- Y2IrRh3Ge4 in P-4m2, neutral Y vacancy, 30-atom cell, from the pure elements: PET-OMAD-S (machine-learned potential) formation energy E$_f$ 3.76 eV
- Cd1 Pb1 S3 Sn1 in P3m1, neutral point defect $\mathrm{S_{Pb}}$, 24-atom supercell, referenced to the pure elements: PET-OMat-S (machine-learned potential) formation energy E$_f$ 1.75 eV
- NbW2AlN4 in Pm, neutral N vacancy (site 2 of 4), 32-atom cell, from the pure elements: DFT (PBEsol) formation energy E$_f$ 1.29 eV
- C3 Hf4 Mo1 N2 in R$\bar{3}$m, neutral point defect $\mathrm{V_{C}}$ (next to 6 Hf), 30-atom supercell, referenced to the pure elements: HSE06 hybrid DFT (remark: doubtful: it includes the strain energy of another functional's geometry) formation energy E$_f$ 2.58 eV
- VPd2Au2 in I4/mmm, neutral Pd vacancy, 25-atom cell, from the pure elements: r2SCAN+D3(BJ) (remark: doubtful: it includes the strain energy of another functional's geometry) formation energy E$_f$ 2.19 eV
- Ca2FeIrO6 in C2/m, neutral O vacancy (3-fold site), 40-atom cell, from the pure elements: DFT-LDA (remark: not the ground state; doubtful: it includes the strain energy of another functional's geometry) formation energy E$_f$ 3.50 eV
- Ba1 Nb5 O8 in P4/m, neutral point defect $\mathrm{V_{Nb}}$ (4-fold site), 28-atom supercell, referenced to the pure elements: DFT (PBEsol) formation energy E$_f$ 4.00 eV
- Ag1 Al4 Co2 Ni1 in Cmmm, neutral point defect $\mathrm{Al_{Ni}}$, 32-atom supercell, referenced to the pure elements: MACE-MPA-0 (machine-learned potential) formation energy E$_f$ 1.67 eV
- Ca1 La1 N4 in C2, neutral point defect $\mathrm{H_{i}}$, 24-atom supercell, referenced to the pure elements: r2SCAN-L (remark: doubtful: it includes the strain energy of another functional's geometry) formation energy E$_f$ 0.61 eV
- Hg2 S6 Se1 Zn5 in P1, neutral point defect $\mathrm{V_{Hg}}$ (next to 2 S and 2 Se), 28-atom supercell, referenced to the pure elements: DFT-LDA (remark: doubtful: it includes the strain energy of another functional's geometry) formation energy E$_f$ 2.49 eV
- Pt5TlAs in P4/mmm, neutral As vacancy, 28-atom cell, from the pure elements: LAK (remark: doubtful: it includes the strain energy of another functional's geometry) formation energy E$_f$ 2.12 eV
- As2 Sc3 in Pnma, neutral point defect $\mathrm{V_{As}}$ (7-fold site), supercell of 40 atoms, under arsenic-rich conditions: DFT-LDA (remark: doubtful: it includes the strain energy of another functional's geometry) formation energy E$_f$ 4.54 eV